Calculated properties

clean AlN(10-10), Si atom (bonded to 2 H and 2 I, and to N of the surface) of intact adsorbed SiH2I2, at a coverage of 1.08/nm²
functional: PBEsol ΔSCF on r2SCAN+rVV10 geometries
remark: not checked against measurements; at best metastable, as a reacted form is lower
Si 2p3/2 binding energy shift with respect to Si bound to 2 H and 2 I atoms in gaseous SiH<sub>2</sub>I<sub>2</sub>: -1.23 eV